Simulation summary

Q: What does MGGAC give for tetragonal Cd3SnTe4 (space group I-42m) (remark: doubtful)?
A: The mean electron mass is 0.49 m_e.

Task: estimate the DFT (PBEsol) result for rhombohedral Lu2Al2GaN5 (space group R-3m) (uniaxially strained by -1.2% along [1-100]).
Answer: lowest optical phonon at the zone centre (negative if imaginary) 58.42 cm⁻¹, mean electronic relative permittivity 8.027 and long-wavelength refractive index (mean over directions) 2.833

Q: What does r²SCAN+rVV10+SOC give for tetragonal ordered Sr0.5Ca0.5F2 (space group I41/amd)?
A: The theoretical band gap is 7.68 eV.

Q: What does DFT (PBEsol) give for Y4AuZn (space group P4/mmm)?
A: The density of states within about 0.2 eV of the Fermi level is 1.521 states/eV per atom, the shear modulus (Hill average) is 26.88 GPa, the Young's modulus (Hill average) is 69.48 GPa, the elastic constant C11 is 85.15 GPa, the elastic constant C12 is 44.18 GPa and the elastic constant C13 is 42.92 GPa.

Q: What does DFT (PBEsol) give for trigonal ordered Mg0.25Cd0.75Se0.25Te0.75 (space group P3m1) (uniaxially strained by -1.5% along [11-20])?
A: The volume is 32.3 Å³/atom.

Q: What does DFT (PBEsol) give for Sr2PtPd3 (space group R-3m) (+1.6% biaxial strain in the (10-10) plane, other dimensions held)?
A: The density of states within about 0.2 eV of the Fermi level is 0.563 states/eV per atom, the energy relative to the unstrained cell is 7.314 meV/atom and the mean in-plane stress, positive in tension is 3.572 GPa.

Task: estimate the DFT (r2SCAN) result for rhombohedral SnPb3SSe3 (space group R3m).
Answer: volume 28.2 Å³/atom

Task: estimate the evGW@r²SCAN result for NaSrP (space group R-3m).
Answer: theoretical band gap 1.85 eV

Q: What does DFT-LDA give for AlZr2Ti (space group P4/mmm)?
A: The volume is 18.7 Å³/atom.

Task: estimate the DFT (r2SCAN) result for monoclinic ordered InP0.6As0.2Sb0.2 (space group Cm) ((001)-plane biaxial strain: +0.75%).
Answer: longest distance from In to its first shell of neighbours 2.810 Å and strain normal to the (001) plane -0.673 %

Task: estimate the PET-OMat-S (machine-learned potential) result for cubic Hf3ZrCN3 (space group Pm-3m).
Answer: volume 12.0 Å³/atom

Task: estimate the DFT (r2SCAN) result for cubic CuInGa4O8 (space group F-43m).
Answer: volume 10.9 Å³/atom